Formula  Space group  System  Theory  Result
tantalum arsenide TaAs2  #12  +3% uniaxial strain along [010]  r²SCAN  d_max from Ta to its first coordination shell 3.525 Å; average Poisson strain -0.581 %
intermetallic Ta3Rh5  #65  -2.4% biaxial strain in the (010) plane  r²SCAN  d_max from Ta to its first coordination shell 3.050 Å; out-of-plane strain normal to (010) 2.783 %
In6TaVO8  Pmm2  -  HSE06  d_max from Ta to its first coordination shell 1.869 Å
titanium tantalum carbide Ti3TaC3  #63  +0.8% biaxial strain in the (010) plane  r²SCAN  d_max from Ta to its first coordination shell 2.192 Å; out-of-plane strain normal to (010) -0.501 %
tantalum nickel arsenide Ta2NiAs  #11  +2% biaxial strain in the (100) plane  r²SCAN  d_max from Ta to its first coordination shell 3.176 Å; out-of-plane strain normal to (100) -1.898 %
intermetallic Ta2W5  #12  +2% biaxial strain in the (001) plane  r²SCAN  d_max from Ta to its first coordination shell 3.257 Å; out-of-plane strain normal to (001) -1.586 %
hafnium tantalum carbide HfTa2C  #65  +1% uniaxial strain along [100]  r²SCAN  d_max from Ta to its first coordination shell 2.139 Å; average Poisson strain -0.200 %
nickel tantalum chloride NiTa2Cl12  #2  -2.4% uniaxial strain along [100]  r²SCAN+rVV10  d_max from Ta to its first coordination shell 2.464 Å; average Poisson strain 0.560 %